Calculated properties

Task: estimate the HISS+SOC result for a sheet of SeV2 in P4/nmm, tetragonal (1 layer).
Answer: calculated bandgap energy 0.00 eV

Task: estimate the PBEsol result for the (001) OZn2Zr3 surface in P4_132, cubic (7.2 Å film).
Answer: calculated bandgap energy 0.00 eV

Task: estimate the HSE06 result for InSb in P4/nmm, tetragonal.
Answer: calculated bandgap energy 0.00 eV
Experiment gives InSb (ZnS type, F-43m) a band gap of 0.17 eV (298 K).

Task: estimate the PBEsol result for the (110) Mg2SrY surface in P4/mmm, tetragonal (11.1 Å film).
Answer: calculated bandgap energy 0.00 eV